Relaxed structures from a DFT study of an O vacancy near the interface of SiO2 on relaxed Si0.25Ge0.75(001)

They can include metastable forms and reference structures, such as a clean host or a free molecule. Learned potentials proposed many of the starting structures, and made any amorphous part.

A periodic cell (Ge70H4O71Si66, charge +2), relaxed in r2SCAN:
211
Lattice="11.2212 0 0 0 11.2212 0 0.0683 0.5976 30.4881" pbc="T T T"
O 10.569 5.532 0.044
O 11.134 0.347 0.333
O 3.553 11.136 0.442
Ge 6.673 1.175 0.525
Ge 1.661 7.43 0.478
O 5.344 9.294 0.482
Si 4.793 4.789 0.692
Si 6.663 6.366 0.692
Si 0.961 1.506 0.847
Si 10.079 10.403 0.823
Si 9.627 4.482 0.86
Si 5.879 8.35 1.716
Si 2.75 0.378 1.833
Ge 2.899 5.799 1.84
Ge 5.665 2.933 1.941
Ge 0.089 8.657 1.946
Ge 8.343 0.189 2.048
Ge 11.025 3.044 2.124
Ge 8.305 5.747 2.286
Ge 4.171 1.595 3.333
Ge 1.454 4.405 3.321
Ge 4.297 7.238 3.269
Ge 7.048 9.803 3.317
Ge 1.578 10.018 3.311
Ge 9.856 7.266 3.397
Ge 9.704 1.594 3.533
Ge 7.022 4.194 3.577
Ge 0.039 0.129 4.744
Si 2.824 3.001 4.748
Si 2.917 8.608 4.728
Ge 5.588 11.293 4.681
Ge 5.571 5.734 4.78
Ge 0.029 5.784 4.76
Si 8.48 8.598 4.816
Si 8.433 2.941 4.991
Ge 1.439 1.587 6.128
Ge 1.474 7.216 6.108
Ge 7.064 7.154 6.135
Si 4.231 9.957 6.144
Ge 6.994 1.479 6.179
Si 4.177 4.353 6.16
Si 9.865 4.378 6.193
Si 9.859 9.968 6.16
Ge 5.586 2.948 7.539
Ge 2.823 5.765 7.544
Ge 0.034 8.585 7.546
Ge 5.637 8.582 7.527
Ge 2.849 11.364 7.533
Ge 0.031 2.976 7.558
Ge 8.463 5.753 7.572
Ge 8.465 11.336 7.563
Ge 4.209 1.564 8.997
Ge 9.845 1.562 8.975
Ge 7.053 4.31 8.97
Ge 1.445 4.353 8.985
Ge 4.228 7.182 8.959
Ge 9.84 7.188 8.99
Ge 7.06 9.941 8.981
Ge 1.459 9.959 8.988
Si 8.468 2.94 10.371
Si 2.849 2.986 10.375
Ge 5.622 5.74 10.354
Ge 11.222 5.728 10.384
Si 2.864 8.567 10.377
Si 8.447 8.583 10.376
Ge 0.026 11.361 10.396
Ge 5.646 11.36 10.385
Si 9.819 4.313 11.744
Si 4.226 4.352 11.737
Ge 1.454 7.143 11.746
Ge 7.044 7.174 11.742
Si 4.251 9.945 11.735
Si 9.816 9.95 11.733
Ge 1.467 1.6 11.766
Ge 7.095 1.556 11.792
Ge 5.659 3.029 13.129
Ge 8.443 5.723 13.112
Ge 11.193 8.543 13.08
Ge 2.912 11.371 13.11
Ge 11.228 2.987 13.173
Ge 2.844 5.697 13.173
Ge 5.613 8.563 13.168
Ge 8.494 11.317 13.213
Ge 1.408 9.963 14.399
Ge 4.348 1.573 14.537
Ge 9.854 7.073 14.539
Ge 9.861 1.583 14.626
Ge 7.018 4.446 14.623
Ge 4.155 7.19 14.593
Ge 7.098 9.85 14.634
Ge 1.446 4.313 14.658
Si 8.424 3.017 15.946
Si 2.708 8.611 15.881
Si 2.83 2.804 15.961
Si 8.524 8.414 16.018
Ge 0.095 11.328 15.957
Ge 5.774 11.364 15.991
Ge 0.11 5.85 16.08
Ge 5.55 5.862 16.082
Ge 3.804 10.362 17.034
Si 2.063 0.824 17.143
Si 10.329 9.488 17.116
Si 4.182 4.25 17.225
Si 0.904 7.869 17.231
Si 7.223 1.567 17.322
Ge 9.956 4.245 17.363
Si 6.975 7.271 17.494
H 10.92 3.231 17.998
O 8.465 0.95 18.246
Si 5.535 2.754 18.431
O 3.269 5.07 18.377
O 6.474 8.435 18.547
H 3.998 9.994 18.503
O 7.47 6.05 18.745
O 9.922 9.952 18.656
O 1.966 0.801 18.815
O 1.145 7.785 18.89
O 4.46 1.757 19.169
Si 9.101 5.485 19.219
Si 9.027 11.114 19.328
O 6.212 3.679 19.63
O 10.009 6.753 19.635
Si 2.405 4.658 19.68
O 0.932 5.312 19.684
Si 2.954 1.668 19.756
O 2.206 3.087 19.797
Si 0.4 6.82 19.94
Si 6.669 9.2 19.968
O 7.688 10.438 19.955
Si 6.799 5.08 20.071
O 9.958 0.646 20.445
O 5.228 9.732 20.507
O 8.339 4.877 20.57
O 3.164 5.11 21.026
O 5.709 5.811 20.962
O 7.236 8.126 21.065
O 3.141 1.133 21.26
O 3.858 7.611 21.277
O 0.649 7.236 21.473
Si 4.25 6.094 21.64
Si 4.397 9.064 21.735
Si 10.525 11.476 21.912
O 9.995 9.969 22.144
O 3.12 9.918 22.191
O 0.903 11.47 22.195
Si 2.509 11.405 22.383
Si 6.948 8.091 22.66
O 5.511 8.821 22.921
O 9.861 1.27 22.992
Si 0.502 6.941 23.053
O 4.253 5.853 23.24
O 6.928 6.558 23.181
O 11.015 5.517 23.357
O 8.124 8.771 23.499
Si 9.671 9.194 23.515
O 10.74 8.022 23.719
O 3.023 0.665 23.848
O 1.942 6.985 23.769
O 7.699 2.002 24.31
Si 9.369 1.985 24.33
O 5.11 2.256 24.265
O 9.756 3.518 24.305
Si 3.237 6.3 24.44
Si 6.48 2.955 24.484
Si 10.159 5.032 24.638
O 6.602 4.489 24.707
Si 7.231 6.046 24.674
O 9.785 10.172 24.753
O 8.806 5.896 24.874
Si 3.919 1.333 24.992
O 2.857 4.991 25.298
O 3.96 7.387 25.383
O 9.786 1.287 25.714
O 3.044 2.424 25.76
O 6.536 7.015 25.752
O 11.013 5.103 25.987
Si 10.257 10.977 26.031
O 4.687 11.562 26.007
O 0.644 10.923 26.173
Si 3.194 3.889 26.425
Si 5.156 7.58 26.458
O 5.178 9.134 26.912
O 4.699 4.106 26.999
O 9.577 10.331 27.341
Si 4.474 10.554 27.301
O 2.874 10.414 27.452
Si 10.754 5.103 27.589
Si 1.425 11.088 27.595
O 2.222 3.936 27.681
O 4.937 6.632 27.743
O 1.418 1.438 27.919
O 9.235 5.586 27.893
O 10.981 3.593 28.169
O 6.832 4.746 28.222
Si 5.254 5.096 28.181
O 0.58 6.165 28.221
Si 1.222 2.938 28.468
Si 10.261 9.781 28.713
O 0.594 10.274 28.71
O 5.049 11.17 28.684
O 10.311 8.183 28.871
Si 8.075 5.426 29.016
Si 0.169 7.11 29.489
O 4.568 4.871 29.617
H 7.41 2.303 29.748
O 7.496 6.809 29.675
O 9.45 10.433 29.935
O 1.582 2.931 30.026
O 8.662 4.469 30.198
Si 5.094 11.348 30.334
H 2.731 9.043 30.419

A periodic cell (Ge70H4O71Si66, charge +2), relaxed in r2SCAN:
211
Lattice="11.2212 0 0 0 11.2212 0 0.0683 0.5976 30.4881" pbc="T T T"
O 10.63 5.572 0.126
O 11.199 0.385 0.334
Ge 6.666 1.176 0.433
O 5.382 9.313 0.405
O 3.576 11.132 0.433
Ge 1.705 7.451 0.465
Si 4.82 4.84 0.668
Si 6.718 6.402 0.705
Si 10.132 10.429 0.74
Si 1.009 1.562 0.829
Si 9.666 4.509 0.88
Si 5.891 8.403 1.672
Si 2.787 0.393 1.813
Ge 5.683 2.945 1.892
Ge 2.925 5.827 1.851
Ge 0.115 8.676 1.924
Ge 8.358 0.209 1.97
Ge 11.048 3.061 2.151
Ge 8.334 5.769 2.319
Ge 4.198 1.627 3.311
Ge 1.476 4.431 3.322
Ge 4.306 7.283 3.253
Ge 7.074 9.843 3.277
Ge 1.583 10.045 3.291
Ge 9.88 7.3 3.389
Ge 9.695 1.599 3.5
Ge 7.023 4.203 3.553
Ge 0.042 0.146 4.749
Ge 5.61 0.1 4.683
Si 2.92 8.632 4.739
Si 2.845 3.02 4.759
Ge 0.042 5.81 4.78
Ge 5.575 5.771 4.78
Si 8.48 8.627 4.815
Si 8.427 2.949 4.994
Ge 1.448 1.604 6.124
Ge 1.487 7.235 6.119
Ge 7.074 7.174 6.132
Si 4.244 9.98 6.137
Ge 7.003 1.492 6.192
Si 4.195 4.374 6.162
Si 9.866 4.388 6.184
Si 9.864 9.983 6.16
Ge 2.855 0.156 7.558
Ge 0.035 2.986 7.583
Ge 5.59 2.966 7.582
Ge 2.833 5.776 7.583
Ge 8.462 5.766 7.596
Ge 0.034 8.598 7.583
Ge 5.638 8.594 7.556
Ge 8.47 11.341 7.603
Ge 4.208 1.571 9.024
Ge 9.848 1.573 9
Ge 7.057 4.332 9
Ge 1.448 4.357 9.01
Ge 4.231 7.195 8.987
Ge 9.84 7.191 9.014
Ge 7.056 9.949 9.008
Ge 1.464 9.971 9.01
Si 2.841 2.983 10.435
Si 8.473 2.956 10.422
Ge 5.61 5.749 10.422
Ge 11.225 5.734 10.439
Si 2.859 8.576 10.431
Si 8.434 8.577 10.426
Ge 5.639 11.367 10.444
Ge 0.029 11.37 10.45
Ge 1.466 1.594 11.832
Ge 7.085 1.582 11.824
Si 9.832 4.315 11.803
Si 4.207 4.352 11.798
Ge 1.461 7.14 11.792
Ge 7.029 7.179 11.8
Si 4.243 9.945 11.791
Si 9.809 9.947 11.764
Ge 11.179 8.524 13.136
Ge 5.65 3.035 13.208
Ge 8.424 5.709 13.174
Ge 8.482 11.336 13.237
Ge 2.908 11.365 13.206
Ge 11.245 2.99 13.272
Ge 2.823 5.694 13.267
Ge 5.584 8.558 13.254
Ge 1.395 9.927 14.464
Ge 4.344 1.58 14.629
Ge 9.832 7.057 14.588
Ge 7.088 9.895 14.65
Ge 9.84 1.575 14.677
Ge 6.997 4.455 14.706
Ge 4.143 7.159 14.696
Ge 1.448 4.312 14.796
Si 8.414 3.014 16.004
Si 8.508 8.473 15.991
Si 2.651 8.556 15.977
Ge 0.081 11.318 15.998
Si 2.907 2.847 16.112
Ge 5.756 11.354 16.074
Ge 11.201 5.77 16.197
Ge 5.588 5.894 16.204
Si 10.306 9.476 17.145
Ge 3.762 10.334 17.08
Si 2.04 0.832 17.174
Si 0.803 7.784 17.303
Si 7.242 1.561 17.396
Si 4.315 4.266 17.459
Si 7.075 7.345 17.534
Ge 9.844 4.164 17.566
H 10.87 3.103 17.991
O 8.527 0.911 18.216
O 3.34 5.096 18.524
O 7.683 6.228 18.541
O 6.519 8.562 18.496
H 3.96 9.966 18.544
Si 5.571 2.618 18.678
O 9.874 9.892 18.678
O 1.859 0.786 18.829
O 4.381 1.505 18.906
O 0.923 7.627 18.946
Si 8.784 5.379 19.377
Si 9.041 11.102 19.362
O 0.897 5.112 19.584
Si 2.983 1.539 19.732
Si 2.414 4.605 19.769
O 2.406 3.022 19.857
O 9.904 6.43 19.918
Si 0.293 6.561 19.997
Si 6.672 9.24 19.97
O 7.677 10.502 19.995
O 6.06 3.027 20.176
O 10.017 0.632 20.425
O 5.219 9.745 20.502
O 8.046 4.646 20.636
O 7.233 8.152 21.041
O 5.554 5.406 21.14
O 3.293 0.966 21.188
Si 6.586 4.148 21.231
O 2.953 5.154 21.175
O 3.99 7.542 21.185
O 0.739 6.949 21.486
Si 4.183 6.03 21.712
Si 4.422 9.006 21.718
Si 10.626 11.46 21.888
O 10.112 9.945 22.105
O 1.01 11.459 22.092
O 3.125 9.812 22.21
Si 2.598 11.34 22.367
Si 6.982 8.147 22.648
O 5.512 8.798 22.923
O 10.031 1.255 22.981
Si 0.407 6.733 23.047
O 7.075 6.615 23.126
O 4.14 5.989 23.324
O 11.011 5.277 23.403
O 10.423 7.71 23.433
Si 9.691 9.121 23.421
Si 6.465 3.204 23.474
O 8.085 8.997 23.451
O 7.707 2.193 23.714
O 3.092 0.662 23.807
O 5.162 2.289 23.837
O 1.754 7.01 23.899
Si 9.213 1.922 24.195
O 6.495 4.474 24.512
Si 3.108 6.376 24.514
O 9.875 3.31 24.623
Si 7.181 5.944 24.596
Si 10.13 4.883 24.708
O 10.185 9.858 24.736
Si 4.134 1.45 24.773
O 8.751 5.715 24.901
O 2.769 5.037 25.334
O 9.252 0.953 25.495
O 3.84 7.438 25.485
O 6.466 6.978 25.639
O 3.276 2.492 25.661
Si 10.163 10.914 25.918
O 4.854 11.667 25.853
O 11.021 5.178 26.02
O 0.493 11.318 26.161
Si 3.28 3.928 26.374
Si 5.165 7.64 26.393
O 5.217 9.22 26.778
O 4.731 4.298 26.984
O 2.877 10.536 27.142
Si 4.5 10.652 27.085
O 9.584 10.193 27.253
Si 1.44 11.187 27.463
Si 10.804 5.1 27.601
O 2.316 3.899 27.655
O 5.053 6.802 27.785
O 9.304 5.606 27.972
O 1.559 1.437 28.083
O 11.051 3.586 28.172
Si 5.284 5.242 28.163
O 6.843 4.82 28.31
O 0.646 6.127 28.287
Si 1.309 2.967 28.473
O 0.672 10.231 28.533
Si 10.338 9.757 28.608
O 4.96 11.184 28.585
O 10.366 8.176 28.912
Si 8.116 5.465 29.046
Si 0.213 7.1 29.504
O 4.559 5.009 29.602
H 7.43 2.366 29.703
O 7.589 6.867 29.732
O 9.565 10.476 29.838
O 1.616 3.046 30.062
O 8.688 4.503 30.249
Si 5.072 11.344 30.209
H 2.785 9.074 30.448

A periodic cell (Ge70H4O71Si66, charge +1, net moment 1 μB), relaxed in r2SCAN:
211
Lattice="11.2212 0 0 0 11.2212 0 0.0683 0.5976 30.4881" pbc="T T T"
O 10.6 5.535 0.123
O 11.133 0.396 0.32
O 3.525 11.154 0.446
Ge 6.641 1.177 0.498
Ge 1.67 7.449 0.491
O 5.311 9.314 0.503
Si 4.784 4.811 0.7
Si 6.656 6.386 0.707
Si 10.075 10.44 0.771
Si 0.942 1.567 0.852
Si 9.62 4.497 0.898
Si 5.865 8.368 1.722
Si 2.728 0.413 1.827
Ge 5.658 2.944 1.932
Ge 2.895 5.816 1.857
Ge 0.079 8.69 1.924
Ge 8.331 0.201 2.017
Ge 10.999 3.055 2.172
Ge 8.29 5.77 2.309
Ge 4.164 1.613 3.332
Ge 1.448 4.42 3.335
Ge 4.291 7.252 3.283
Ge 7.048 9.82 3.312
Ge 1.561 10.044 3.305
Ge 9.856 7.293 3.392
Ge 9.676 1.587 3.544
Ge 7.011 4.2 3.581
Si 2.905 8.629 4.725
Ge 5.584 11.308 4.677
Ge 0.026 0.137 4.751
Si 2.821 3.014 4.755
Ge 5.565 5.743 4.789
Ge 0.023 5.806 4.763
Si 8.477 8.615 4.816
Si 8.419 2.949 4.998
Ge 1.434 1.597 6.13
Ge 1.471 7.232 6.112
Ge 7.064 7.164 6.136
Si 4.228 9.97 6.142
Ge 6.984 1.488 6.188
Si 4.174 4.362 6.17
Si 9.861 4.389 6.191
Si 9.854 9.976 6.17
Ge 2.848 0.153 7.535
Ge 5.582 2.956 7.549
Ge 2.821 5.776 7.548
Ge 5.634 8.591 7.527
Ge 0.029 2.988 7.559
Ge 8.463 5.761 7.574
Ge 0.032 8.594 7.555
Ge 8.461 11.345 7.568
Ge 4.21 1.568 9.004
Ge 9.847 1.569 8.978
Ge 7.056 4.316 8.976
Ge 1.447 4.359 8.989
Ge 4.23 7.188 8.962
Ge 9.842 7.191 8.997
Ge 7.061 9.946 8.985
Ge 1.462 9.964 8.994
Si 8.472 2.945 10.376
Si 2.851 2.991 10.38
Ge 5.625 5.747 10.359
Ge 11.228 5.732 10.391
Si 2.868 8.571 10.383
Si 8.449 8.588 10.379
Ge 0.03 11.367 10.4
Ge 5.649 11.364 10.392
Si 9.829 4.313 11.748
Si 4.231 4.355 11.741
Ge 7.05 7.178 11.747
Si 4.258 9.944 11.74
Si 9.823 9.951 11.737
Ge 1.475 1.601 11.772
Ge 7.103 1.558 11.798
Ge 1.462 7.145 11.756
Ge 5.666 3.031 13.133
Ge 8.456 5.725 13.109
Ge 11.199 8.545 13.09
Ge 2.921 11.368 13.114
Ge 11.239 2.987 13.179
Ge 2.855 5.698 13.183
Ge 5.622 8.565 13.178
Ge 8.504 11.315 13.219
Ge 1.421 9.96 14.41
Ge 4.361 1.565 14.537
Ge 9.861 7.069 14.547
Ge 9.879 1.576 14.631
Ge 7.035 4.45 14.618
Ge 4.173 7.184 14.604
Ge 7.112 9.848 14.645
Ge 1.458 4.309 14.666
Si 8.44 3.017 15.933
Si 2.722 8.604 15.89
Si 2.848 2.795 15.961
Si 8.532 8.406 16.032
Ge 0.113 11.324 15.972
Ge 5.791 11.367 16
Ge 0.117 5.841 16.087
Ge 5.584 5.863 16.086
Ge 3.824 10.354 17.039
Si 10.344 9.475 17.12
Si 2.086 0.82 17.157
Si 4.23 4.228 17.203
Si 0.919 7.857 17.243
Si 7.264 1.567 17.323
Ge 9.956 4.235 17.363
Si 6.99 7.272 17.536
H 10.918 3.208 17.978
O 8.531 0.941 18.198
O 3.33 5.073 18.336
Si 5.574 2.741 18.436
H 4.021 9.978 18.504
O 6.487 8.44 18.575
O 9.932 9.926 18.654
O 2.003 0.798 18.823
O 7.48 6.052 18.769
O 1.155 7.758 18.898
O 4.51 1.707 19.13
Si 9.096 5.462 19.226
Si 9.058 11.116 19.317
O 6.189 3.699 19.632
Si 2.457 4.657 19.634
O 0.96 5.253 19.558
O 10.036 6.707 19.629
Si 3.017 1.649 19.761
O 2.307 3.085 19.769
Si 0.431 6.741 19.919
O 7.692 10.479 19.914
Si 6.682 9.237 19.99
Si 6.8 5.073 20.121
O 9.996 0.637 20.417
O 5.243 9.785 20.51
O 8.349 4.846 20.573
O 3.173 5.172 20.972
O 5.728 5.832 20.997
O 7.262 8.202 21.104
O 3.895 7.66 21.226
O 3.21 1.135 21.261
O 0.726 7.032 21.463
Si 4.249 6.145 21.631
Si 4.411 9.105 21.736
Si 10.566 11.468 21.894
O 10.093 9.936 22.104
O 0.945 11.511 22.131
O 3.121 9.936 22.187
Si 2.537 11.436 22.395
Si 6.973 8.193 22.712
O 5.503 8.869 22.935
O 9.882 1.23 22.963
Si 0.434 6.755 23.033
O 4.183 5.94 23.22
O 7.019 6.665 23.195
O 11.015 5.305 23.362
O 10.481 7.747 23.478
O 8.102 9.007 23.513
Si 9.709 9.141 23.452
O 1.82 6.943 23.845
O 3.006 0.686 23.862
O 7.7 2.316 23.917
O 5.137 2.227 24.239
Si 9.233 1.939 24.252
Si 3.177 6.295 24.453
O 10.023 3.287 24.592
O 6.368 4.55 24.612
Si 7.164 5.958 24.646
Si 10.158 4.878 24.679
O 10.208 9.911 24.739
Si 6.49 2.932 24.827
O 8.733 5.632 24.842
Si 3.977 1.361 24.967
O 2.855 4.949 25.275
O 3.912 7.363 25.409
O 9.317 0.981 25.557
O 6.531 7.017 25.722
O 3.067 2.389 25.814
O 11.003 5.228 26.005
Si 10.183 10.908 25.977
O 4.679 11.527 25.983
O 0.516 11.262 26.247
Si 3.201 3.872 26.423
Si 5.154 7.567 26.436
O 5.128 9.12 26.906
O 4.677 4.129 27.041
O 9.554 10.17 27.275
Si 4.415 10.544 27.255
O 2.8 10.439 27.378
Si 10.749 5.132 27.593
Si 1.39 11.18 27.607
O 2.215 3.972 27.677
O 4.96 6.653 27.757
O 9.235 5.611 27.938
O 1.518 1.469 28.124
O 10.98 3.607 28.146
Si 5.243 5.117 28.194
O 6.817 4.754 28.291
O 0.578 6.166 28.277
Si 1.233 3.002 28.503
Si 10.245 9.758 28.68
O 0.566 10.275 28.665
O 4.963 11.134 28.678
Si 8.07 5.439 29.044
O 10.297 8.178 28.963
Si 0.169 7.105 29.537
O 4.541 4.912 29.636
H 7.39 2.325 29.739
O 7.509 6.831 29.712
O 9.447 10.486 29.88
O 1.526 3.087 30.084
O 8.665 4.487 30.235
Si 5.047 11.345 30.306
H 2.743 9.058 30.433

A periodic cell (Ge70H4O71Si66, charge +1, net moment 1 μB), relaxed in r2SCAN:
211
Lattice="11.2212 0 0 0 11.2212 0 0.0683 0.5976 30.4881" pbc="T T T"
O 10.588 5.553 0.079
O 11.15 0.355 0.344
O 3.566 11.143 0.436
Ge 6.676 1.175 0.502
Ge 1.671 7.433 0.468
O 5.354 9.308 0.483
Si 4.796 4.813 0.707
Si 6.676 6.383 0.712
Si 0.974 1.527 0.829
Si 10.094 10.409 0.817
Si 9.639 4.5 0.875
Si 5.885 8.368 1.719
Si 2.762 0.393 1.818
Ge 5.677 2.939 1.929
Ge 2.905 5.818 1.855
Ge 0.104 8.662 1.942
Ge 8.349 0.197 2.035
Ge 11.037 3.052 2.127
Ge 8.315 5.759 2.307
Ge 4.183 1.605 3.328
Ge 1.463 4.413 3.328
Ge 4.302 7.257 3.279
Ge 7.059 9.817 3.319
Ge 1.588 10.031 3.306
Ge 9.87 7.279 3.404
Ge 9.71 1.599 3.528
Ge 7.027 4.196 3.579
Ge 0.045 0.135 4.742
Si 2.922 8.623 4.734
Ge 5.596 11.303 4.683
Si 2.835 3.006 4.75
Ge 5.577 5.741 4.783
Ge 0.037 5.792 4.768
Si 8.489 8.608 4.82
Si 8.441 2.945 4.993
Ge 1.447 1.592 6.129
Ge 1.483 7.224 6.114
Ge 7.073 7.159 6.138
Ge 7.003 1.484 6.184
Si 4.186 4.358 6.166
Si 9.872 4.382 6.198
Si 4.241 9.967 6.15
Si 9.868 9.975 6.166
Ge 2.856 0.149 7.54
Ge 5.595 2.952 7.546
Ge 5.645 8.586 7.533
Ge 0.039 2.979 7.563
Ge 2.831 5.769 7.55
Ge 8.47 5.756 7.578
Ge 0.041 8.589 7.553
Ge 8.473 11.34 7.571
Ge 4.218 1.567 9.006
Ge 9.853 1.564 8.984
Ge 7.062 4.312 8.979
Ge 1.453 4.355 8.993
Ge 4.237 7.184 8.967
Ge 9.847 7.19 8.999
Ge 7.069 9.942 8.989
Ge 1.468 9.961 8.997
Si 8.476 2.941 10.382
Si 2.857 2.987 10.386
Ge 5.629 5.741 10.364
Ge 11.229 5.728 10.395
Si 2.872 8.567 10.387
Si 8.454 8.583 10.387
Ge 0.033 11.362 10.406
Ge 5.653 11.36 10.395
Si 4.234 4.352 11.749
Si 4.259 9.943 11.746
Si 9.824 9.949 11.744
Ge 1.475 1.599 11.778
Ge 7.104 1.554 11.804
Si 9.827 4.311 11.757
Ge 1.463 7.142 11.758
Ge 7.052 7.172 11.754
Ge 5.666 3.026 13.141
Ge 8.45 5.719 13.125
Ge 11.199 8.54 13.094
Ge 2.92 11.368 13.121
Ge 11.236 2.984 13.188
Ge 2.852 5.695 13.188
Ge 5.62 8.559 13.181
Ge 8.502 11.313 13.227
Ge 1.416 9.96 14.413
Ge 4.357 1.567 14.549
Ge 9.869 1.579 14.643
Ge 7.026 4.441 14.639
Ge 9.861 7.068 14.554
Ge 4.165 7.184 14.61
Ge 7.108 9.842 14.649
Ge 1.455 4.308 14.674
Si 2.714 8.605 15.894
Si 2.842 2.797 15.976
Si 8.43 3.011 15.963
Si 8.527 8.402 16.036
Ge 0.104 11.322 15.975
Ge 5.782 11.357 16.002
Ge 0.114 5.84 16.096
Ge 5.558 5.853 16.099
Ge 3.813 10.355 17.046
Si 10.332 9.481 17.132
Si 2.074 0.819 17.163
Si 4.193 4.239 17.245
Si 0.909 7.863 17.245
Si 7.23 1.556 17.339
Ge 9.956 4.24 17.385
Si 6.98 7.256 17.523
H 10.922 3.22 18.004
O 8.477 0.935 18.246
O 3.27 5.067 18.376
Si 5.544 2.742 18.457
O 6.471 8.431 18.549
H 4.013 9.984 18.511
O 9.926 9.944 18.665
O 1.98 0.792 18.828
O 7.475 6.042 18.757
O 1.153 7.777 18.898
O 4.464 1.746 19.181
Si 9.097 5.49 19.233
Si 9.031 11.106 19.349
O 6.249 3.661 19.633
O 10.014 6.758 19.619
Si 2.402 4.654 19.682
O 0.925 5.302 19.659
Si 2.959 1.66 19.784
O 2.213 3.082 19.785
Si 0.403 6.809 19.948
O 7.684 10.428 19.947
Si 6.664 9.191 19.983
Si 6.804 5.061 20.116
O 9.96 0.637 20.454
O 5.223 9.73 20.505
O 8.354 4.885 20.589
O 5.68 5.814 20.929
O 3.147 5.117 21.026
O 7.227 8.113 21.066
O 3.14 1.137 21.283
O 3.846 7.616 21.254
O 0.649 7.202 21.479
Si 4.236 6.103 21.641
Si 4.39 9.062 21.738
Si 10.524 11.47 21.937
O 9.993 9.957 22.144
O 3.119 9.92 22.187
O 0.908 11.45 22.176
Si 2.507 11.407 22.417
Si 6.937 8.065 22.67
O 5.499 8.802 22.917
O 9.882 1.254 23.012
Si 0.481 6.908 23.065
O 4.238 5.879 23.234
O 6.915 6.534 23.157
O 10.989 5.49 23.356
O 8.107 8.771 23.488
Si 9.656 9.179 23.513
O 10.716 7.998 23.702
Si 6.446 3.058 23.828
O 1.919 6.965 23.779
O 2.995 0.646 23.882
O 5.085 2.241 24.122
O 7.638 2.011 24.184
Si 9.248 1.978 24.306
O 9.772 3.481 24.319
Si 3.219 6.283 24.447
Si 10.109 5.003 24.631
O 6.548 4.44 24.712
Si 7.167 5.944 24.65
O 8.763 5.871 24.85
O 9.785 10.128 24.765
Si 4.002 1.363 24.934
O 2.848 4.953 25.268
O 3.919 7.361 25.416
O 9.666 1.264 25.7
O 6.502 6.986 25.709
O 3.113 2.396 25.789
O 10.973 5.126 25.984
Si 10.207 10.995 26.017
O 4.731 11.555 25.96
O 0.599 10.974 26.159
Si 3.21 3.873 26.413
Si 5.158 7.575 26.441
O 5.173 9.137 26.877
O 4.665 4.166 27.048
Si 4.48 10.569 27.237
O 9.564 10.324 27.343
O 2.872 10.448 27.397
O 2.187 3.936 27.639
Si 10.73 5.107 27.578
Si 1.417 11.105 27.555
O 4.97 6.686 27.779
O 1.395 1.44 27.942
O 9.222 5.605 27.921
O 10.956 3.602 28.175
Si 5.235 5.14 28.204
O 0.565 6.159 28.228
O 6.804 4.762 28.308
Si 1.204 2.951 28.445
Si 10.273 9.786 28.696
O 0.609 10.265 28.678
O 5.034 11.152 28.662
O 10.312 8.189 28.891
Si 8.069 5.442 29.041
Si 0.168 7.109 29.486
O 4.528 4.932 29.643
H 7.434 2.322 29.748
O 7.524 6.838 29.715
O 9.474 10.441 29.932
O 1.571 2.96 30.012
O 8.669 4.488 30.228
Si 5.093 11.345 30.295
H 2.748 9.051 30.432
